{"compound": "Y4CO", "space_group": "No. 10", "method": "r2SCAN+rVV10", "ρ × λ (worst axis) [×10⁻¹⁶ Ω m²]": 26.1}
{"compound": "RhPt6Zn", "space_group": "No. 123", "method": "DFT-r2SCAN", "ρ × λ (worst axis) [×10⁻¹⁶ Ω m²]": 9.48, "current spin polarization [%]": 17}
{"compound": "La2IrGe3", "space_group": "No. 191", "method": "DFT-r2SCAN", "ρ × λ (worst axis) [×10⁻¹⁶ Ω m²]": 27.1}
{"compound": "AgNiSe3", "space_group": "No. 12", "method": "DFT-r2SCAN", "ρ × λ (worst axis) [×10⁻¹⁶ Ω m²]": 834}
{"compound": "Hf2Pt3", "space_group": "I4/mmm", "method": "DFT-r2SCAN", "ρ × λ (worst axis) [×10⁻¹⁶ Ω m²]": 18.7}
{"compound": "La2Ge3", "space_group": "No. 2", "method": "DFT-r2SCAN", "ρ × λ (worst axis) [×10⁻¹⁶ Ω m²]": 61.4}
{"compound": "Ti3Ni2Al", "space_group": "Pmc21", "method": "DFT-r2SCAN", "ρ × λ (worst axis) [×10⁻¹⁶ Ω m²]": 70.3}
{"compound": "YMn2Ga4", "space_group": "No. 139", "method": "DFT-r2SCAN", "ρ × λ (worst axis) [×10⁻¹⁶ Ω m²]": 27.9}
{"compound": "La3Rh2In3", "space_group": "C2/m", "method": "DFT-r2SCAN", "ρ × λ (worst axis) [×10⁻¹⁶ Ω m²]": 37.6}
{"compound": "AgSn4Se8", "space_group": "R-3m", "method": "r2SCAN+rVV10", "ρ × λ (worst axis) [×10⁻¹⁶ Ω m²]": 73.3}
{"compound": "Sn3SbTe4", "space_group": "No. 139", "method": "r2SCAN+rVV10", "ρ × λ (worst axis) [×10⁻¹⁶ Ω m²]": 31.5}
{"compound": "LaZrGe", "space_group": "No. 139", "method": "DFT-r2SCAN", "ρ × λ (worst axis) [×10⁻¹⁶ Ω m²]": 70.4, "current spin polarization [%]": 26}
{"compound": "Ba6RhPtAg", "space_group": "P-31c", "method": "DFT-r2SCAN", "ρ × λ (worst axis) [×10⁻¹⁶ Ω m²]": 59.8}
{"compound": "U3Ni2P4", "space_group": "C2/m", "method": "DFT-r2SCAN", "ρ × λ (worst axis) [×10⁻¹⁶ Ω m²]": 30.6, "current spin polarization [%]": 17}
{"compound": "Ca3Ni8Au", "space_group": "No. 160", "method": "DFT-r2SCAN", "ρ × λ (worst axis) [×10⁻¹⁶ Ω m²]": 27.6, "current spin polarization [%]": -25}
{"compound": "Sb3Te2S2", "space_group": "C2/m", "method": "r2SCAN+rVV10", "ρ × λ (worst axis) [×10⁻¹⁶ Ω m²]": 128}
{"compound": "CeAl2AmO6", "space_group": "No. 44", "method": "r2SCAN+U", "ρ × λ (worst axis) [×10⁻¹⁶ Ω m²]": 290, "current spin polarization [%]": 100}
{"compound": "ordered Hf0.5Zr0.5Ga3", "space_group": "No. 123", "method": "DFT-r2SCAN", "ρ × λ (worst axis) [×10⁻¹⁶ Ω m²]": 9.38}
{"compound": "Sc3CF3", "space_group": "No. 148", "method": "r2SCAN+rVV10", "ρ × λ (worst axis) [×10⁻¹⁶ Ω m²]": 149}
{"compound": "BaZn2Al2", "space_group": "No. 139", "method": "DFT-r2SCAN", "ρ × λ (worst axis) [×10⁻¹⁶ Ω m²]": 14.2}
{"compound": "MgPd3B", "space_group": "No. 8", "method": "DFT-r2SCAN", "ρ × λ (worst axis) [×10⁻¹⁶ Ω m²]": 28.5}
{"compound": "CaY2Ga6", "space_group": "P6/mmm", "method": "DFT-r2SCAN", "ρ × λ (worst axis) [×10⁻¹⁶ Ω m²]": 22.3}
{"compound": "Ba3Cu6Ga5", "space_group": "No. 71", "method": "DFT-r2SCAN", "ρ × λ (worst axis) [×10⁻¹⁶ Ω m²]": 34.9}
{"compound": "Pd8InGa2", "space_group": "No. 12", "method": "DFT-r2SCAN", "ρ × λ (worst axis) [×10⁻¹⁶ Ω m²]": 16.2}